First-principles data

In2GaBAs4 [Pm], Se substituting for As (site 7 of 8), 1 in 16 by MACE-MPA-0 (machine-learned potential) → ΔE_sub -0.50 eV
ThCdNAs [R-3m], C substituting for N, 1 in 8 by r2SCAN meta-GGA → ΔE_sub 3.83 eV
Fe2AgS3 [Cmce], N(S) center (4-fold site), 1 in 12 by SevenNet-0 (machine-learned potential) → ΔE_sub 1.69 eV
In3Ga2Al3As8 [Cm], S(As) center (site 4 of 8), 1 in 24 by r²SCAN+SOC (remark: doubtful: it includes the strain energy of another functional's geometry) → ΔE_sub 0.37 eV
Cd4S3Te [R3m], As(S) center (site 2 of 3), 1 in 12 by DFT-LDA (remark: doubtful: it includes the strain energy of another functional's geometry) → ΔE_sub 1.93 eV
Y2FeIr4P3 [C222], Au(Ir) center (site 2 of 3), 1 in 12 by HSE06 hybrid DFT → ΔE_sub 2.36 eV
Ca5As3 [P63/mcm], Ta(Ca) center (14-fold site), 1 in 20 by MACE-MPA-0 (machine-learned potential) → ΔE_sub 3.88 eV
Nb3CN2 [R32], Hf(Nb) center (site 1 of 2), 1 in 24 by r2SCAN meta-GGA (remark: doubtful) → ΔE_sub -0.79 eV
Ni2Ag2Cu2Al9 [P3m1], Fe(Cu) center (site 2 of 2), 1 in 6 by r2SCAN meta-GGA → ΔE_sub -0.27 eV
TaRhCo4 [F-43m], Mo(Ta) center, 1 in 4 by optB86b-vdW (remark: doubtful: it includes the strain energy of another functional's geometry) → ΔE_sub 1.11 eV
Na2In2GeSe6 [Cc], Sb substituting for Ge, 1 in 4 by HSE06 hybrid DFT (remark: doubtful: it includes the strain energy of another functional's geometry) → ΔE_sub 1.67 eV
Pt3Al [P4/mbm], Au substituting for Al, 1 in 8 by SG4 (remark: doubtful: it includes the strain energy of another functional's geometry) → ΔE_sub 3.44 eV